DFT results

We ran rev-vdW-DF2//r2SCAN+rVV10 on the reaction [C6H6N]H* + Ru(EtCp)2 → [C6H6N]Ru(EtCp)* + EtCpH (Ru(EtCp)2 = bis(ethylcyclopentadienyl)ruthenium) at a full inhibitor layer of aniline (bound by aniline → aniline*; 3.3 per nm²), less one molecule per cell, on amorphous HfO2 surface with 6.7 F atoms per nm² (1.19 nm² cell) (remark: not checked against measurements; an unconfirmed saddle; one patch of a glass that a learned potential made; other bonds change too; the slab has a lower form) and found that its transition-state energy (relative to the separated reactants) is 2.07 eV and its activation barrier (from the adsorbed state) is 3.04 eV.
When the reaction C4H7O* + H2 → butanal + H* at a full inhibitor layer of butanal (bound by butanal → C4H7O* + ½ H2; 5.6 per nm²) on clean (100)-oriented TiN surface (1.78 nm² cell, gas at 10 Pa) is calculated with transition-state theory on r2SCAN+rVV10 (remark: this method missed its lab check on layers' densities and losses), the log10 of the rate constant of desorption of the gaseous product in s⁻¹ (250 °C) is 8.0 and the log10 of the reaction probability per collision (250 °C) is -13.6.
We ran transition-state theory on r2SCAN+rVV10 on the reaction C6H12BO3* + H* → C6H13BO3 at a full inhibitor layer of pinacolborane (bound by HBpin + H* → BC6H12O2* + H2; 2.7 per nm²) on a-Al2O3 with a surface OH coverage of 7.2 per nm² (1.11 nm² cell) (remark: this method missed its lab check on layers' densities and losses; one patch of a glass that a learned potential made; the slab has a lower form) and found that its log10 of the rate constant of desorption of the gaseous product in s⁻¹ (250 °C) is 10.3.
We ran transition-state theory on optB88-vdW//r2SCAN+rVV10 on the reaction O-H* + HfCl4 → O-HfCl3* + HCl at a full inhibitor layer of (dimethylamino)dimethyl(3,3,3-trifluoropropyl)silane (bound by SiMe2(C2H4CF3)(NMe2) + H* → SiC5H10F3* + C2H7N; 2.1 per nm²), less one molecule per cell, on a-SiO2 with a surface OH coverage of 4.1 per nm² (1.45 nm² cell, gas at 10 Pa) (remark: not checked against measurements; one patch of a glass that a learned potential made; the slab has a lower form; with estimated vibrations) and found that its Arrhenius activation energy of the reaction from the adsorbed state (250 °C) is 0.55 eV, its log10 of the rate constant of the reaction from the adsorbed state in s⁻¹ (250 °C) is 7.9, its log10 of the reverse rate constant in s⁻¹ (250 °C) is 9.6, its Arrhenius activation energy of desorption of the gaseous product (250 °C) is 0.37 eV, its log10 of the rate constant of desorption of the gaseous product in s⁻¹ (250 °C) is 12.1 and its log10 of the reaction probability per collision (250 °C) is -0.4.
When the reaction Hf(MeCp)2Me2 → C14H19Hf* + H* (by C-H scission; Hf(MeCp)2Me2 = dimethylbis(methylcyclopentadienyl)hafnium) at a full inhibitor layer of aniline (bound by aniline → C6H6N* + ½ H2; 1.9 per nm²), less one molecule per cell, on clean ruthenium (0001) surface (1.57 nm² cell, gas at 10 Pa) is calculated with transition-state theory on r2SCAN+rVV10 (remark: not checked against measurements; with estimated vibrations), the log10 of the prefactor of the reaction from the adsorbed state in s⁻¹ (250 °C) is 12.6, the log10 of the rate constant of the reaction from the adsorbed state in s⁻¹ (250 °C) is 8.9, the log10 of the reverse rate constant in s⁻¹ (250 °C) is 11.0 and the log10 of the reaction probability per collision (250 °C) is 0.0.
When the reaction MoO2(acac)2 → C10H13MoO6* + H* (by C-H scission; MoO2(acac)2 = bis(acetylacetonato)dioxomolybdenum) at a full inhibitor layer of (dimethylamino)trimethylsilane (bound by SiMe3(NMe2) → SiC5H14N* + ½ H2; 2.0 per nm²) on bare W(110) (1.48 nm² cell, gas at 10 Pa) is calculated with transition-state theory on optB88-vdW//r2SCAN+rVV10 (remark: not checked against measurements; with estimated vibrations), the log10 of the rate constant of the reaction from the adsorbed state in s⁻¹ (250 °C) is -12.2.
When MoCl5 adsorbed on a full inhibitor layer of 1-hexene (bound by BuCHCH2 → BuCHCH2*; 3.3 per nm²) on bare Mo(110) (1.54 nm² cell) is calculated with transition-state theory on r2SCAN+rVV10 (remark: not checked against measurements; the adsorbed precursor has a lower state, perhaps behind a barrier; with estimated vibrations), the log10 of the prefactor of molecular desorption in s⁻¹ (400 °C) is 18.1.
When the reaction Mo(NtBu)2(NMe2)2 → C12H29MoN4* + H* (by C-H scission; Mo(NtBu)2(NMe2)2 = bis(tert-butylimido)bis(dimethylamido)molybdenum) on bare Cu(111) (1.48 nm² cell, gas at 10 Pa) is calculated with transition-state theory on r2SCAN+rVV10 (remark: this method missed its lab check on sticking probabilities), the log10 of the rate constant of the reaction from the adsorbed state in s⁻¹ (250 °C) is 4.4, the log10 of the reverse rate constant in s⁻¹ (250 °C) is 8.2 and the log10 of the reaction probability per collision (250 °C) is -0.2.
We ran transition-state theory on ωB97M-V//r2SCAN+rVV10 on tricarbonyl(trimethylenemethane)ruthenium adsorbed on Si(110) covered by a monolayer of hydrogen (one atom bound to each uppermost Si) (1.25 nm² cell, gas at 10 Pa) (remark: not checked against measurements) and found that its log10 of the equilibrium fractional coverage by the intact molecule, ignoring reactions (250 °C) is -9.4.